| compound | space group | system | theory | remark | log10 of the chlorine solubility (atoms per host atom) at 100 °C | log10 of the chlorine solubility (atoms per host atom) at 400 °C | log10 of the chlorine solubility (atoms per host atom) at 800 °C |
|---|---|---|---|---|---|---|---|
| Ta2N | P-31m | Cl_i defect, Cl takes a site of N and pushes that atom out, under 1 bar each of HCl and H2, if no compound forms | r²SCAN+rVV10 on rescaled r²SCAN geometries | not checked against measurements; the lowest interstitial has a host atom off its site, which may take a high barrier to reach | -88.5 | -51.6 | -34.4 |
| Cu | Fm-3m | Cl trapped at a vacancy, vacancies in equilibrium, under 1 bar each of HCl and H2, if no compound forms | RPBE on rescaled r²SCAN geometries | not checked against measurements | -40.2 | -24.0 | -16.3 |
| Ru2Al3 | I4/mmm | Cl_i defect, under 1 bar of Cl2, if no compound forms | RPBE on rescaled r²SCAN geometries | not checked against measurements | -65.7 | -38.8 | -26.3 |
| CoAl | Pm-3m | Cl_i defect, under 1 bar of Cl2, if no compound forms | r2SCAN meta-GGA | not checked against measurements; run without spin, though r2SCAN would give the crystal moments; the small cell strains the interstitial, raising its energy | -109.0 | -62.4 | -40.7 |
| RuAl | Pm-3m | interstitial Cl, under 1 bar each of HCl and H2, if no compound forms | r2SCAN meta-GGA | not checked against measurements | -81.1 | -47.3 | -31.6 |
| Ir | Fm-3m | Cl bound to a monovacancy, vacancies in equilibrium, under 1 bar each of HCl and H2, if no compound forms | RPBE on rescaled r²SCAN geometries | not checked against measurements | -76.9 | -44.4 | -29.2 |
| PtAl2 | Fm-3m | interstitial Cl, under 1 bar each of HCl and H2, if no compound forms | r2SCAN meta-GGA | not checked against measurements; a lower, broken-up form of the interstitial isn't counted | -48.4 | -28.2 | -18.7 |
| Ru | P63/mmc | Cl_i defect, under 1 bar each of HCl and H2, if no compound forms | PBEsol on rescaled r²SCAN geometries | not checked against measurements; the small cell strains the interstitial, raising its energy | -108.0 | -62.4 | -41.1 |
| Mo3Al | Pm-3n | Cl_i defect, under 1 bar of Cl2, if no compound forms | r²SCAN+rVV10 on rescaled r²SCAN geometries | not checked against measurements | -90.4 | -52.3 | -34.6 |
| TiN | Fm-3m | Cl_i defect, Cl takes a site of N and pushes that atom out, under 1 bar each of HCl and H2, if no compound forms | PBEsol on rescaled r²SCAN geometries | not checked against measurements; the small cell strains the interstitial, raising its energy | -128.1 | -73.0 | -47.4 |